RPBE at r2SCAN's lattice run on 2H-aluminum nitride, N interstitial, defect charge +3, Cs point symmetry finished: nitrogen–nitrogen bond distance in the defect centre = 1.147 angstrom